First-principles data

## Ti₂TaMoSi₄ (Pmm2, no. 25), neutral Mo-on-Ti antisite defect (next to 4 Mo, 6 Si and 2 Ti), 32-atom cell, μ_i = μ_i(pure element)
r2SCAN meta-GGA results
formation energy E_f: 1.01 eV

## Sc2Fe3Ir (R-3m), neutral Ir-on-Fe antisite, 24-atom cell, from the pure elements
MACE-MPA-0 (machine-learned potential) results
formation energy E_f: -0.78 eV

## Ag₃In₅Sn (Cm, no. 8), neutral vacant In site (site 2 of 5), 27-atom cell, μ_i = μ_i(pure element)
HSE06 hybrid DFT results
remark: doubtful: it includes the strain energy of another functional's geometry
formation energy E_f: 0.49 eV

## YSc₆InN₈ (R3m, no. 160), neutral vacant Sc site (site 5 of 6), 48-atom cell, μ_i = μ_i(pure element)
r2SCAN meta-GGA results
formation energy E_f: 10.09 eV

## Ir₄InSe₈ (I4̄m2, no. 119), neutral interstitial In, 26-atom cell, μ_i = μ_i(pure element)
DFT (PBEsol) results
formation energy E_f: -0.50 eV

## In₂Al₃P₂As₃ (Cm, no. 8), neutral Al-on-P antisite defect (next to 4 Al), 30-atom cell, μ_i = μ_i(pure element)
DFT-LDA results
remark: doubtful: it includes the strain energy of another functional's geometry
formation energy E_f: 3.52 eV

## Ti₃InN (Cmmm, no. 65), neutral In-on-Ti antisite defect (15-fold site), 30-atom cell, μ_i = μ_i(pure element)
HSE06 hybrid DFT results
remark: doubtful: it includes the strain energy of another functional's geometry
formation energy E_f: 2.58 eV

## V3Ir4Al8 (Pm-3m), neutral Al interstitial, 30-atom cell, from the pure elements
r2SCAN meta-GGA results
formation energy E_f: 0.16 eV

## Hf₂Ta₃NbC₆ (P1̄, no. 2), neutral interstitial C, 24-atom cell, μ_i = μ_i(pure element)
r2SCAN meta-GGA results
formation energy E_f: 5.42 eV

## Ti₂CN (P3m1, no. 156), neutral vacant Ti site (site 5 of 6), 48-atom cell, μ_i = μ_i(pure element)
r2SCAN meta-GGA results
formation energy E_f: 5.50 eV

## Ti2Ru3Ga (P-3m1), neutral Ti-on-Ru antisite (next to 1 Ga, 6 Ru and 7 Ti), 36-atom cell, from the pure elements
r2SCAN meta-GGA results
formation energy E_f: 1.13 eV

## GaAl3N2As2 (Pm), neutral Al-on-Ga antisite, 32-atom cell, from the pure elements
r2SCAN+SOC results
remark: doubtful: it includes the strain energy of another functional's geometry
formation energy E_f: -1.06 eV

## CrPt₅P (P4/mmm, no. 123), neutral vacant Pt site (11-fold site), 28-atom cell, μ_i = μ_i(pure element)
DFT (PBEsol) results
formation energy E_f: 1.30 eV

## Pt₆PdSn (P4/mmm, no. 123), neutral Sn-on-Pd antisite defect, 32-atom cell, μ_i = μ_i(pure element)
r2SCAN meta-GGA results
remark: doubtful
formation energy E_f: -1.06 eV

## Fe₂Hf₃Si₄ (C2/m, no. 12), neutral Fe-on-Si antisite defect (next to 1 Fe and 2 Si), 36-atom cell, μ_i = μ_i(pure element)
MACE-MPA-0 (machine-learned potential) results
formation energy E_f: 0.73 eV

## RbMnP (P4/nmm, no. 129), neutral vacant Mn site, 24-atom cell, μ_i = μ_i(pure element)
HSE06 hybrid DFT results
remark: doubtful: it includes the strain energy of another functional's geometry
formation energy E_f: 1.42 eV